Calculated properties

- Ge1 Ni5 Pb1 (No. 123): HSEsol calculated band gap 0.00 eV
- Al2 As2 In3 Sb3 (No. 8): PBE0 calculated band gap 1.38 eV
- Se2 Te4 Ti2 Zr1 (No. 156), under biaxial strain of -1.6% in the (0001) plane: MS-B86bl calculated band gap 0.00 eV
- O12 Sc6 W1 (No. 148), external pressure of 3 GPa: HSE06 calculated band gap 4.20 eV
- Al1 Ga3 N3 P1 (No. 160), under biaxial strain of -1.5% in the (0001) plane: rMGGAC calculated band gap 0.50 eV
- Cu1 Mg1 O2 (No. 107): HSE06+D3(BJ) (remark: doubtful) calculated band gap 0.00 eV
- As1 O6 Sb1 Sr1 (No. 162): HSE06 calculated band gap 4.68 eV
- La3 Lu2 O9 Y1 (No. 156), under biaxial strain of -2% in the (10-10) plane: PBEsol calculated band gap 3.60 eV